Simulation summary

| Compound | Symmetry | System | Theory | Remark | Volume [Å³ per atom] |
|---|---|---|---|---|---|
| AlCdSbSe | R3m, #160 | -2.4% isotropic strain within the (0001) plane | LDA | - | 26.7 |
| In<sub>3</sub>ZnAsSe<sub>4</sub> | P1, #1 | - | HISS | - | 27.7 |
| Nb<sub>4</sub>C<sub>3</sub>N | P4/mmm, #123 | - | MS0 | - | 11.0 |
| In<sub>2</sub>Al<sub>2</sub>N<sub>2</sub>PAs | Cm, #8 | - | PET-OMat-S (machine-learned potential) | - | 18.5 |
| CuW<sub>4</sub> | I4/mmm, #139 | - | BEEF-vdW | - | 15.5 |
| BiSb3SeTe5 | Pm | - | PET-OMat-S+D3(BJ) (machine-learned potential) | - | 31.4 |
| LaFBrI | R3m, #160 | - | SevenNet-l3i5+D3(BJ) (machine-learned potential) | - | 28.7 |
| Ni<sub>2</sub>Pt<sub>7</sub> | P-31m, #162 | at 2.5 GPa | HSEsol | - | 14.1 |
| ordered Sn<sub>0.5</sub>Ge<sub>0.2</sub>Si<sub>0.3</sub> | Imm2, #44 | - | BEEF-vdW | - | 29.1 |
| ZrTa<sub>2</sub>Si<sub>6</sub> | C222, #21 | - | TPSS | - | 15.0 |
| ZnCa<sub>2</sub>H<sub>3</sub>O<sub>3</sub>F<sub>3</sub> | Cm, #8 | - | SevenNet-0+D3(BJ) (machine-learned potential) | - | 13.1 |
| Cu<sub>2</sub>RaCl<sub>6</sub> | Immm, #71 | - | HSEsol | doubtful: it relaxed to a cell whose proportions differ from the given one's by over 8% | 24.4 |